1. Sr2N (distrontium nitride) [R-3m]: r²SCAN+rVV10 electronic density of states near the Fermi level (within about 0.2 eV) 0.300 states/eV per atom, average electron speed at the Fermi level 4.974 10⁵ m/s
2. FeMnPtAu5 [Pmm2]: HISS electronic density of states near the Fermi level (within about 0.2 eV) 0.276 states/eV per atom, spin polarization near the Fermi level -12.24 %, maximum spin magnetic moment on a single atom 4.570 μB
3. VWGe4 [C2/m], -2.4% biaxial strain in the (100) plane, other dimensions held: SCAN electronic density of states near the Fermi level (within about 0.2 eV) 0.347 states/eV per atom
4. Ni3Te4 [R-3m], at 10 GPa: HISS electronic density of states near the Fermi level (within about 0.2 eV) 0.469 states/eV per atom
5. LaCoPb2 [Cmcm]: PBEsol electronic density of states near the Fermi level (within about 0.2 eV) 0.682 states/eV per atom
6. Zr2ZnO [Cmcm]: PBEsol electronic density of states near the Fermi level (within about 0.2 eV) 0.470 states/eV per atom
7. TaAlGe [Cmcm], cell parameters taken from HfAlGe: r2SCAN electronic density of states near the Fermi level (within about 0.2 eV) 0.294 states/eV per atom
8. ordered HfRhGa0.5Al0.5 [P-6m2]: WC electronic density of states near the Fermi level (within about 0.2 eV) 0.711 states/eV per atom
9. CTe2 (carbon ditelluride) [Cmce], at 1.5 GPa: LDA electronic density of states near the Fermi level (within about 0.2 eV) 0.206 states/eV per atom
10. MgY2 [I4/mmm], biaxial ε∥ = +0.75%, (100) plane: HSE06 electronic density of states near the Fermi level (within about 0.2 eV) 0.808 states/eV per atom, average electron speed at the Fermi level 2.931 10⁵ m/s, strain energy per atom 0.778 meV/atom, mean in-plane normal stress in the tension-positive convention 0.541 GPa
11. Sc5GaTe4 [I4/m], at 2 GPa: PBEsol electronic density of states near the Fermi level (within about 0.2 eV) 0.478 states/eV per atom
12. Hf5ZrS2 [C2]: r2SCAN electronic density of states near the Fermi level (within about 0.2 eV) 0.615 states/eV per atom
13. Fe4Ni3 [I4/mmm], -3.6% uniaxial strain along [001]: r2SCAN electronic density of states near the Fermi level (within about 0.2 eV) 0.852 states/eV per atom, maximum spin magnetic moment on a single atom 2.870 μB, strain energy per atom 7.977 meV/atom, uniaxial tensile stress (negative in compression) -5.444 GPa
14. WNb5Al2 [P-4m2]: HSE06 electronic density of states near the Fermi level (within about 0.2 eV) 0.774 states/eV per atom
15. TaPd [P4/nmm], +3% biaxial strain in the (001) plane, other dimensions held: LDA+SOC electronic density of states near the Fermi level (within about 0.2 eV) 0.648 states/eV per atom, average electron speed at the Fermi level 3.944 10⁵ m/s
16. 1T-palladium diselenide: OFR2 electronic density of states near the Fermi level (within about 0.2 eV) 0.394 states/eV per atom, average electron speed at the Fermi level 5.277 10⁵ m/s
17. Zr2Ti4GeAs2 [Amm2], at 3 GPa: LAK electronic density of states near the Fermi level (within about 0.2 eV) 0.396 states/eV per atom
18. Ni3Pt2Ga [Cmmm], cell parameters taken from Ni3Cu2Ga: LDA electronic density of states near the Fermi level (within about 0.2 eV) 0.903 states/eV per atom
19. Rh2CoGe [I4/mmm]: PBEsol electronic density of states near the Fermi level (within about 0.2 eV) 1.002 states/eV per atom, average electron speed at the Fermi level 2.671 10⁵ m/s, spin polarization near the Fermi level -41.25 %, Voigt–Reuss–Hill shear modulus 87.00 GPa, Young's modulus E in the Hill approximation 232.4 GPa, elastic stiffness coefficient c11 311.5 GPa
20. TiS (titanium monosulphide) [P-6m2], biaxial ε∥ = +0.8%, (11-20) plane: r2SCAN electronic density of states near the Fermi level (within about 0.2 eV) 0.160 states/eV per atom, average electron speed at the Fermi level 2.402 10⁵ m/s, strain energy per atom 1.668 meV/atom, mean in-plane normal stress in the tension-positive convention 2.548 GPa
21. Y2Pt5P2 [P4/mmm], cell parameters taken from Y2Rh5P2: WC electronic density of states near the Fermi level (within about 0.2 eV) 0.317 states/eV per atom
22. Rh5PtNi4 [P3m1], -3.6% uniaxial deformation along [0001], cell otherwise fixed: HSE06 (remark: doubtful: the cells may be in different spin or electronic states, so their differences needn't come from the stated change) electronic density of states near the Fermi level (within about 0.2 eV) 0.471 states/eV per atom, spin polarization near the Fermi level 5.69 %, maximum spin magnetic moment on a single atom 1.234 μB, strain energy per atom 18.44 meV/atom
23. CaMg2Co [Cmcm], cell parameters taken from CaMg2Ir: LDA electronic density of states near the Fermi level (within about 0.2 eV) 0.716 states/eV per atom
24. Li3SbS4 (lithium tetrathioantimonate) [I4/mmm], at 3 GPa: PBEsol electronic density of states near the Fermi level (within about 0.2 eV) 0.507 states/eV per atom
25. Cu6GaSb [Pmm2], at 10 GPa: PBEsol electronic density of states near the Fermi level (within about 0.2 eV) 0.256 states/eV per atom
26. NiAgCuAl5 [P3m1]: HSE06 electronic density of states near the Fermi level (within about 0.2 eV) 0.202 states/eV per atom
27. Mo2Ag3Co3 [Amm2], uniaxially strained by -3% along [010]: PBEsol electronic density of states near the Fermi level (within about 0.2 eV) 1.055 states/eV per atom, maximum spin magnetic moment on a single atom 0.123 μB, strain energy per atom 8.103 meV/atom, uniaxial tensile stress (negative in compression) -6.508 GPa
28. Ba2Pd6GaAs [R-3m]: LAK electronic density of states near the Fermi level (within about 0.2 eV) 0.285 states/eV per atom
29. RhMn3Ag2 [Amm2]: BEEF-vdW (remark: not the ground state) electronic density of states near the Fermi level (within about 0.2 eV) 0.605 states/eV per atom, spin polarization near the Fermi level -35.76 %, maximum spin magnetic moment on a single atom 3.876 μB
30. CaMnPH [P63mc]: AM05 (remark: not the ground state) electronic density of states near the Fermi level (within about 0.2 eV) 0.509 states/eV per atom, spin polarization near the Fermi level 2.21 %, maximum spin magnetic moment on a single atom 2.535 μB
31. NdPd2Sn2 [I4/mmm]: r2SCAN (remark: doubtful: the cell isn't fully relaxed) electronic density of states near the Fermi level (within about 0.2 eV) 3.293 states/eV per atom, spin polarization near the Fermi level 81.62 %, maximum spin magnetic moment on a single atom 3.108 μB
32. YNiCu [Pmma], +1% biaxial strain in the (100) plane: r2SCAN electronic density of states near the Fermi level (within about 0.2 eV) 0.609 states/eV per atom, strain energy per atom 1.005 meV/atom, mean in-plane normal stress in the tension-positive convention 0.876 GPa